First-principles data

Formula	Symmetry	System	Method	Remark	Result
cubic Li-Ga compound Li$_{3}$Ga	Fm$\bar{3}$m, No. 225	-	r2SCAN+D3(BJ)-ATM	-	N(E) within ~0.2 eV of E$_{F}$ 0.363 states/eV per atom; average Fermi velocity 8.785 10⁵ m/s; unscreened plasma energy averaged over polarisation directions 7.044 eV; direction-averaged ρλ 9.067 10⁻¹⁶ Ω m²
tetragonal PtCaBN	P4/nmm, No. 129	-	DFT (PBEsol)	-	elastic stiffness c33 276.2 GPa; elastic stiffness c44 66.41 GPa; Poisson's ratio (Voigt–Reuss–Hill average) 0.292; aggregate compressional wave velocity V$_{P}$ 5.568 km/s; S-wave velocity of the polycrystalline material 3.018 km/s; Debye temperature from elastic constants 422.6 K
CsCl-type rhodium aluminide	-	-1% isotropic strain within the (110) plane	HSE03	-	N(E) within ~0.2 eV of E$_{F}$ 0.191 states/eV per atom; average Fermi velocity 7.388 10⁵ m/s; E(ε) − E(0) 3.450 meV atom⁻¹; average in-plane stress (σ$_{xx}$ + σ$_{yy}$)/2 (tensile > 0) -4.380 GPa
tetragonal magnesium zinc oxide (MgZnO$_{2}$)	P4/nmm, No. 129	-3% (001) biaxial strain, out-of-plane dimension fixed	r2SCAN meta-GGA	-	E(ε) − E(0) 24.80 meV atom⁻¹; average in-plane stress (σ$_{xx}$ + σ$_{yy}$)/2 (tensile > 0) -15.02 GPa
orthorhombic Sr-Ca-Zn-Bi compound SrCaZnBi$_{2}$	Cmc2$_{1}$, No. 36	-	r2SCAN meta-GGA	-	theoretical density 6.464 g/cm^3; mean nearest-neighbour distance 3.014 Å; cell length a 4.707 Å; lattice parameter b 18.01 Å; length of lattice vector c 7.407 Å; average bond length from Bi to its 2 closest atoms 2.852 Å
tetragonal molybdenum gallium oxide (MoGaO$_{4}$)	I4$_{1}$md, No. 109	-	PET-OMat-S (machine-learned potential)	-	elastic stiffness c44 94.25 GPa; Poisson's ratio (Voigt–Reuss–Hill average) 0.301; aggregate compressional wave velocity V$_{P}$ 7.420 km/s; S-wave velocity of the polycrystalline material 3.960 km/s; Debye temperature from elastic constants 592.6 K
2H-NbS2	P63/mmc	+1% uniaxial strain along [11-20]	GFN1-xTB (tight binding)	doubtful: it relaxed to a cell whose proportions differ from the given one's by over 8%	N(E) within ~0.2 eV of E$_{F}$ 1.406 states/eV per atom; E(ε) − E(0) 0.781 meV atom⁻¹; uniaxial normal stress (compression negative) 1.330 GPa
monoclinic Ti$_{2}$Nb$_{2}$CN	Pm, No. 6	in the unit cell of Hf$_{2}$Ti$_{2}$CN	WC	-	N(E) within ~0.2 eV of E$_{F}$ 0.521 states/eV per atom
tetragonal Sc-Zr-In compound ScZrIn	I4mm, No. 107	-	r2SCAN meta-GGA	-	elastic stiffness c13 73.88 GPa; elastic stiffness c33 95.80 GPa; elastic stiffness c44 86.06 GPa; Poisson's ratio (Voigt–Reuss–Hill average) 0.291; aggregate compressional wave velocity V$_{P}$ 4.745 km/s; S-wave velocity of the polycrystalline material 2.575 km/s
cubic ruthenium aluminum germanide (Ru$_{4}$AlGe$_{3}$)	Im$\bar{3}$m, No. 229	-	r2SCAN meta-GGA	-	N(E) within ~0.4 eV of E$_{F}$ 0.280 states/eV per atom; G$_{H}$ 88.77 GPa; Young's modulus (Voigt–Reuss–Hill average) 236.6 GPa; highest phonon frequency at q = 0 for the cell used in the calculation 316.9 cm-1; mixing energy relative to RuAl and RuGe in the Pm$\bar{3}$m structure -30.94 meV atom⁻¹; Poisson's ratio (Voigt–Reuss–Hill average) 0.333
TaPdCu4	F-43m	-	TM	-	N(E) within ~0.2 eV of E$_{F}$ 0.579 states/eV per atom
Hg2Cd3S2Te3	Imm2	-	HSE06 hybrid DFT	-	theoretical E$_{g}$ (direct) 0.613 eV; harmonic mean of the directional hole effective masses 0.184 m₀
tetragonal strontium manganese tin germanide (Sr$_{4}$Mn$_{4}$Sn$_{3}$Ge)	I4mm, No. 107	-	PET-OMat-S (machine-learned potential)	not the ground state	bulk modulus 35 GPa
ZrSeTe	P3m1	-	vdW-DF3-opt1	-	N(E) within ~0.4 eV of E$_{F}$ 0.296 states/eV per atom
monoclinic Mg-Zr compound MgZr$_{2}$	C2/m, No. 12	-	DFT (PBEsol)	-	N(E) within ~0.4 eV of E$_{F}$ 0.909 states/eV per atom
monoclinic PbZr$_{2}$GeS$_{6}$Se$_{2}$	Cm, No. 8	-	r2SCAN+D3(BJ)	-	m$_{e}$* 0.61 m₀